conversion of surface-bound cyclo[C(CCH2)CHCH(O)CHCH] to cyclo[C(CCH)CHCH(O)CHCH] by O adatoms, with OH* as co-product, on Ru(10-11)
functional: harmonic transition-state theory on r²SCAN+rVV10//rev-vdW-DF2
remark: the same calculation in rev-vdW-DF2 missed its lab check on barriers
log10 of the forward rate constant in s⁻¹ (200 °C, per site at unit coverages): -1.3
log10 of the forward rate constant in s⁻¹ (300 °C, per site at unit coverages): 1.2
log10 of the forward rate constant in s⁻¹ (400 °C, per site at unit coverages): 2.9
log10 of the backward rate constant in s⁻¹ (300 °C, per site at unit coverages): 2.0

NH2NH(a) → NHNH(a) + H(a) on the Rh(111) surface with a preadsorbed fluorine density of 11.9 atoms/nm², periodic surface cell of 1.01 square nanometres
functional: harmonic transition-state theory on optB88-vdW//rev-vdW-DF2
remark: the same calculation in rev-vdW-DF2 missed its lab check on clean surfaces' barriers; the barrier may be too high, as the path starts above the reactants' lowest state
log10 of the forward rate constant in s⁻¹ (200 °C): -16.3
log10 of the forward rate constant in s⁻¹ (300 °C): -11.1
log10 of the forward rate constant in s⁻¹ (400 °C): -7.5
log10 of the backward rate constant in s⁻¹ (300 °C, per site at unit coverages): -1.0

reaction MoCp(CO)* → Mo(Cp)* + CO* on Mo(111)
functional: harmonic transition-state theory on r²SCAN+rVV10//rev-vdW-DF2
remark: the same calculation in rev-vdW-DF2 missed its lab check on barriers
log10 of the forward rate constant in s⁻¹ (200 °C): 10.7
log10 of the forward rate constant in s⁻¹ (300 °C): 11.1
log10 of the forward rate constant in s⁻¹ (400 °C): 11.4
log10 of the backward rate constant in s⁻¹ (300 °C, per site at unit coverages): 6.3

reaction cyclo[CH(SiCl3)CHCHCHCH]* → cyclo[CH(SiCl2)CHCHCHCH]* + Cl* on Si-terminated C49-TiSi2(021) (axes a < c < b)
functional: harmonic transition-state theory on optB88-vdW//rev-vdW-DF2
remark: the same calculation in rev-vdW-DF2 missed its lab check on barriers; DFT didn't follow the whole path
log10 of the forward rate constant in s⁻¹ (200 °C): 2.7
log10 of the forward rate constant in s⁻¹ (300 °C): 4.1
log10 of the forward rate constant in s⁻¹ (400 °C): 5.1
log10 of the backward rate constant in s⁻¹ (300 °C, per site at unit coverages): -2.1
log10 of the reaction probability per collision from the gas (300 °C): -4.5